First-principles data

With hybrid DFT (HSE06), we obtain for fluorine incorporated in place of oxygen in the amorphous InGaZnO4 network (at an O site originally bonded to Ga at 1.83 Å, Zn at 1.93 Å, Zn at 1.96 Å) (remark: a learned potential made the glass; not checked against measurements; one site in one model; includes a lasting rearrangement of the glass) a V_O filling energy per ½F2 (charge 0 vacant, +1 occupied, ε_F at the CBM, negative if energy is released) of -4.78 eV and a V_O filling energy per ½F2 (charge +2 vacant, +1 occupied, ε_F at the CBM, negative if energy is released) of -4.17 eV.
With hybrid DFT (HSE06), we obtain for the Cl_O defect in a-Ga-Zn-O (Ga/Zn = 1/2) (mean over sites) (remark: a learned potential made the glass; not checked against measurements) a V_O filling energy per ½Cl2 (charge 0 vacant, +1 occupied, ε_F at the CBM, negative if energy is released) of -1.62 eV and a V_O filling energy per ½Cl2 (charge +2 vacant, +1 occupied, ε_F at the CBM, negative if energy is released) of -2.51 eV.
Calculations on the Cl_O defect in a-In-Ga-O (In/Ga = 3/1) (at an O site originally bonded to Ga at 1.89 Å, Ga at 1.98 Å, In at 2.15 Å, In at 2.45 Å) with DFT (r2SCAN) (remark: a learned potential made the glass; not checked against measurements; one site in one model; includes a lasting rearrangement of the glass) yield a V_O filling energy per ½Cl2 (charge +2 vacant, +1 occupied, ε_F at the CBM, negative if energy is released) of -0.59 eV.
With HISS, we obtain for the F_O defect in a-In-Ga-O (In/Ga = 1/5) (at an O site originally bonded to Ga at 1.84 Å, Ga at 1.90 Å, Ga at 1.98 Å) (remark: a learned potential made the glass; not checked against measurements; one site in one model) a V_O filling energy per ½F2 (charge +2 vacant, +1 occupied, ε_F at the CBM, negative if energy is released) of -4.32 eV.